First-principles data

## Cs₂AuInH₆ (#8)
DFT (PBEsol) results
atomic volume: 20 Å^3/atom

## Sr₂Sn₄TeS₅ (#5)
DFT (LDA) results
remark: doubtful: the cell and its end members may not have kept one structure
formation energy referenced to the Immm phases of SrSn₂Te₃ and SrSn₂S₃: 24.58 meV atom⁻¹

## Ru₃Cu₂Al₅ (#123)
DFT (PBEsol) results
remark: without LO-TO splitting
highest optical phonon frequency at Γ: 350 cm^-1

## ScZr₂N₃ (#164)
DFT (PBEsol) results
volumetric mass density: 6.444 g/cm^3
average distance from each atom to its closest neighbor: 2.259 Å
unit-cell parameter a: 3.200 Å
length of lattice vector c: 7.829 Å
Sc-site bond length averaged over the 6 nearest neighbours: 2.253 Å

## TiNi (#51), keeping the TiPd lattice
DFT (r2SCAN) results
remark: without LO-TO splitting
highest optical phonon frequency at Γ: 189 cm^-1

## TiO₂ (#33), uniaxial [010] strain of +2%, laterally clamped
DFT (PBEsol) results
average distance from each atom to its closest neighbor: 1.816 Å
min. O–1NN distance: 1.816 Å
first-shell O bond distance (max.): 1.816 Å

## Ti3Ta3Al2C4 (P3m1)
TPSS results
density of electronic states g(E) within roughly 0.4 eV on either side of the Fermi level: 0.310 states/eV per atom

## AgIn₂ (#225), keeping the CuIn₂ lattice
DFT (LDA) results
min. optical phonon freq. at Γ (imag. as negative): 149.2 cm^-1

## BaRhIrAl₂ (#119)
DFT (PBEsol) results
atomic volume: 20 Å^3/atom

## In₂Al₂NP₃ (#25), uniaxially strained by -3% along [010]
HISS results
theoretical E_g^dir: 1.239 eV
E(ε) − E(0): 8.820 meV atom⁻¹
axial stress under uniaxial loading (tensile positive): -4.865 GPa

## Hf₆TeSe₃ (#38), +1.5% (001) biaxial strain
r²SCAN+rVV10 results
atomic volume: 23 Å^3/atom

## Y₂NiZn (#123)
MACE-MPA-0 (machine-learned potential) results
min. optical phonon freq. at Γ (imag. as negative): 77.12 cm^-1

## KMg₂BO₃Cl₂ (#155)
DFT (PBEsol) results
atomic volume: 21 Å^3/atom

## BaSr₂Ga₃ (#2)
DFT (PBEsol) results
transverse sound velocity v_t of the polycrystalline aggregate: 1.798 km s⁻¹
θ_D^el: 183.0 K

## K₂NaLiZn₂Se₄ (#21)
PET-OMat-S (machine-learned potential) results
atomic volume: 25 Å^3/atom

## In₂Ga₃As₄P (#119)
SCAN+rVV10 results
atomic volume: 24 Å^3/atom

## Ga2Al2P3As (P3m1)
DFT (LDA) results
remark: doubtful
static ε_r: 12

## Si2Ge3C (Imm2), +0.75% shear strain between [010] and [100]
DFT (r2SCAN) results
remark: without LO-TO splitting
highest optical phonon frequency at Γ: 651 cm^-1

## Ni₅Sb (#65)
r²SCAN-L results
density of electronic states g(E) within roughly 0.2 eV on either side of the Fermi level: 1.263 states/eV per atom

## Na2AgAsSe4 (I-4)
hybrid DFT (HSE06) results
theoretical band gap E_g: 1.6 eV

## In₃Ga₂Al₂As₇ (#160)
PET-OMat-S+D3(BJ) (machine-learned potential) results
atomic volume: 25 Å^3/atom

## Sc₂GeS (#166)
DFT (r2SCAN) results
density of electronic states g(E) within roughly 0.2 eV on either side of the Fermi level: 0.219 states/eV per atom
average Fermi velocity: 5.189 10⁵ m/s

## ZnRuAs (#129)
r²SCAN+SOC results
density of electronic states g(E) within roughly 0.2 eV on either side of the Fermi level: 0.416 states/eV per atom

## Mg₂GaPN₄ (#31), +0.8% (001) biaxial strain
r²SCAN+D3(BJ) results
static ε_r: 9